Simulation summary

| compound | space group | system | theory | result |
|---|---|---|---|---|
| MgV4Sb2P6O24 | C2 | antimony-121 Mössbauer spectra | r²SCAN | Sb isomer shift relative to InSb -10.08 mm/s; e²qQ for Sb 5.46 mm/s; electric field gradient Vzz at Sb -12.4 ×10²¹ V/m²; asymmetry parameter of the electric field gradient at Sb 0.17 |
| Ni4Hf3Sb2As2 | I-42m | antimony-121 Mössbauer spectra | r²SCAN | Sb isomer shift relative to InSb 2.43 mm/s; e²qQ for Sb 4.30 mm/s; electric field gradient Vzz at Sb -9.80 ×10²¹ V/m²; asymmetry parameter of the electric field gradient at Sb 0.55 |
| HgGeSb2 | I-42d | antimony-121 Mössbauer spectra | r2SCAN+rVV10 | Sb isomer shift relative to InSb -0.50 mm/s; e²qQ for Sb 9.01 mm/s; electric field gradient Vzz at Sb -20.6 ×10²¹ V/m²; asymmetry parameter of the electric field gradient at Sb 0.72 |
| Ag5SbSe5 | C2/m | 121Sb Mössbauer spectrum | r²SCAN | Sb isomer shift relative to InSb -4.99 mm/s; e²qQ for Sb -2.12 mm/s; electric field gradient Vzz at Sb 4.84 ×10²¹ V/m²; asymmetry parameter of the electric field gradient at Sb 0.85 |
| Ta4SiSb2 | I4/mcm | antimony-121 Mössbauer spectra | r²SCAN | Sb isomer shift relative to InSb 1.68 mm/s; e²qQ for Sb -2.99 mm/s; electric field gradient Vzz at Sb 6.83 ×10²¹ V/m²; asymmetry parameter of the electric field gradient at Sb 0.03 |
| Au2YSb | I4/mmm | antimony-121 Mössbauer spectra | r²SCAN | Sb isomer shift relative to InSb -1.70 mm/s; e²qQ for Sb -17.13 mm/s; electric field gradient Vzz at Sb 39.1 ×10²¹ V/m²; asymmetry parameter of the electric field gradient at Sb 0.00 |
| GaGd2SbO7 | Imma | antimony-121 Mössbauer spectra | r²SCAN | Sb isomer shift relative to InSb 7.94 mm/s; e²qQ for Sb -5.83 mm/s; electric field gradient Vzz at Sb 13.3 ×10²¹ V/m²; asymmetry parameter of the electric field gradient at Sb 0.28 |
| Bi4Sb2S9 | C2/c | antimony-121 Mössbauer spectra | r2SCAN+rVV10 | Sb isomer shift relative to InSb -6.30 mm/s; e²qQ for Sb 7.67 mm/s; electric field gradient Vzz at Sb -17.5 ×10²¹ V/m²; asymmetry parameter of the electric field gradient at Sb 0.30 |
| InSc4SbN2 | P-6m2 | antimony-121 Mössbauer spectra | r²SCAN | Sb isomer shift relative to InSb -0.39 mm/s; e²qQ for Sb 13.44 mm/s; electric field gradient Vzz at Sb -30.7 ×10²¹ V/m²; asymmetry parameter of the electric field gradient at Sb 0.00 |
| RuCoMg2Sb2 | Ibam | antimony-121 Mössbauer spectra | r²SCAN | Sb isomer shift relative to InSb 1.85 mm/s; e²qQ for Sb 5.86 mm/s; electric field gradient Vzz at Sb -13.4 ×10²¹ V/m²; asymmetry parameter of the electric field gradient at Sb 0.09 |
| BiScSbO6 | P-31c | 121Sb Mössbauer spectrum | r²SCAN | Sb isomer shift relative to InSb 8.02 mm/s; e²qQ for Sb -1.83 mm/s; electric field gradient Vzz at Sb 4.17 ×10²¹ V/m²; asymmetry parameter of the electric field gradient at Sb 0.00 |
| Ti4GeC2Sb | P-6m2 | 121Sb Mössbauer spectrum | r²SCAN | Sb isomer shift relative to InSb -0.05 mm/s; e²qQ for Sb 11.45 mm/s; electric field gradient Vzz at Sb -26.1 ×10²¹ V/m²; asymmetry parameter of the electric field gradient at Sb 0.00 |
| Ni4Ca2Ge3Sb | P-4m2 | antimony-121 Mössbauer spectra | r²SCAN | Sb isomer shift relative to InSb 1.33 mm/s; e²qQ for Sb 8.79 mm/s; electric field gradient Vzz at Sb -20.0 ×10²¹ V/m²; asymmetry parameter of the electric field gradient at Sb 0.00 |
| Cu3Sb2 | Ibam | antimony-121 Mössbauer spectra | r²SCAN | Sb isomer shift relative to InSb -0.67 mm/s; e²qQ for Sb -1.34 mm/s; electric field gradient Vzz at Sb 3.05 ×10²¹ V/m²; asymmetry parameter of the electric field gradient at Sb 0.62 |
| Pd2InSb | P-6m2 | 121Sb Mössbauer spectrum | r²SCAN | Sb isomer shift relative to InSb -0.26 mm/s; e²qQ for Sb -1.75 mm/s; electric field gradient Vzz at Sb 4.00 ×10²¹ V/m²; asymmetry parameter of the electric field gradient at Sb 0.00 |
| RuScSb | Pnma | antimony-121 Mössbauer spectra | r²SCAN | Sb isomer shift relative to InSb 2.59 mm/s; e²qQ for Sb -3.89 mm/s; electric field gradient Vzz at Sb 8.87 ×10²¹ V/m²; asymmetry parameter of the electric field gradient at Sb 0.10 |
| Sc6SbSe2S3 | C2/m | antimony-121 Mössbauer spectra | r²SCAN | Sb isomer shift relative to InSb 1.50 mm/s; e²qQ for Sb -1.50 mm/s; electric field gradient Vzz at Sb 3.43 ×10²¹ V/m²; asymmetry parameter of the electric field gradient at Sb 0.20 |
| SnCrSbO6 | P42nm | antimony-121 Mössbauer spectra | r²SCAN | Sb isomer shift relative to InSb 8.14 mm/s; e²qQ for Sb 2.06 mm/s; electric field gradient Vzz at Sb -4.69 ×10²¹ V/m²; asymmetry parameter of the electric field gradient at Sb 0.59 |
| AgK2Sb | Cmcm | antimony-121 Mössbauer spectra | r2SCAN+rVV10 | Sb isomer shift relative to InSb 1.12 mm/s; e²qQ for Sb 4.07 mm/s; electric field gradient Vzz at Sb -9.28 ×10²¹ V/m²; asymmetry parameter of the electric field gradient at Sb 0.77 |
| Pt7InSb2 | I4/mmm | 121Sb Mössbauer spectrum | r²SCAN | Sb isomer shift relative to InSb 2.51 mm/s; e²qQ for Sb 1.44 mm/s; electric field gradient Vzz at Sb -3.29 ×10²¹ V/m²; asymmetry parameter of the electric field gradient at Sb 0.00 |
| TaNb6Sb | Pm-3 | 121Sb Mössbauer spectrum | r²SCAN | Sb isomer shift relative to InSb 2.94 mm/s; e²qQ for Sb 0.00 mm/s |
| NiLaSb | P63mc | antimony-121 Mössbauer spectra | r²SCAN | Sb isomer shift relative to InSb 2.17 mm/s; e²qQ for Sb 1.95 mm/s; electric field gradient Vzz at Sb -4.44 ×10²¹ V/m²; asymmetry parameter of the electric field gradient at Sb 0.00 |
| ZrMnSb2 | P-3m1 | 121Sb Mössbauer spectrum | r²SCAN | Sb isomer shift relative to InSb 1.03 mm/s; e²qQ for Sb -0.81 mm/s; electric field gradient Vzz at Sb 1.84 ×10²¹ V/m²; asymmetry parameter of the electric field gradient at Sb 0.00 |
| BiThSb | P4/nmm | antimony-121 Mössbauer spectra | r2SCAN+rVV10 | Sb isomer shift relative to InSb 0.85 mm/s; e²qQ for Sb -3.58 mm/s; electric field gradient Vzz at Sb 8.16 ×10²¹ V/m²; asymmetry parameter of the electric field gradient at Sb 0.00 |
| Ag5SbSe4 | Cmc21 | antimony-121 Mössbauer spectra | r²SCAN | Sb isomer shift relative to InSb -3.86 mm/s; e²qQ for Sb 10.07 mm/s; electric field gradient Vzz at Sb -23.0 ×10²¹ V/m²; asymmetry parameter of the electric field gradient at Sb 0.20 |
| BiHf4SbP2 | P-6m2 | antimony-121 Mössbauer spectra | r²SCAN | Sb isomer shift relative to InSb 1.61 mm/s; e²qQ for Sb 1.51 mm/s; electric field gradient Vzz at Sb -3.43 ×10²¹ V/m²; asymmetry parameter of the electric field gradient at Sb 0.00 |
| TiZrSb | P4/nmm | antimony-121 Mössbauer spectra | r²SCAN | Sb isomer shift relative to InSb 2.50 mm/s; e²qQ for Sb -0.17 mm/s; electric field gradient Vzz at Sb 0.39 ×10²¹ V/m²; asymmetry parameter of the electric field gradient at Sb 0.61 |
| Pt2Sb | Cmc21 | antimony-121 Mössbauer spectra | r²SCAN | Sb isomer shift relative to InSb 0.14 mm/s; e²qQ for Sb 1.01 mm/s; electric field gradient Vzz at Sb 2.31 ×10²¹ V/m²; asymmetry parameter of the electric field gradient at Sb 0.98 |
| Pt3Ba2SbO12 | R-3m | antimony-121 Mössbauer spectra | r²SCAN | Sb isomer shift relative to InSb 7.74 mm/s; e²qQ for Sb -0.93 mm/s; electric field gradient Vzz at Sb 2.12 ×10²¹ V/m²; asymmetry parameter of the electric field gradient at Sb 0.00 |
| Ba4SbS2 | Cmcm | antimony-121 Mössbauer spectra | r2SCAN+rVV10 | Sb isomer shift relative to InSb 1.01 mm/s; e²qQ for Sb 5.69 mm/s; electric field gradient Vzz at Sb -13.0 ×10²¹ V/m²; asymmetry parameter of the electric field gradient at Sb 0.55 |
| InZn2Sb2 | I4/mmm | antimony-121 Mössbauer spectra | r2SCAN+rVV10 | Sb isomer shift relative to InSb -1.35 mm/s; e²qQ for Sb 1.64 mm/s; electric field gradient Vzz at Sb -3.74 ×10²¹ V/m²; asymmetry parameter of the electric field gradient at Sb 0.00 |
| Pt4Sr2Ge3Sb | P-4m2 | antimony-121 Mössbauer spectra | r²SCAN | Sb isomer shift relative to InSb 0.86 mm/s; e²qQ for Sb 6.84 mm/s; electric field gradient Vzz at Sb -15.6 ×10²¹ V/m²; asymmetry parameter of the electric field gradient at Sb 0.00 |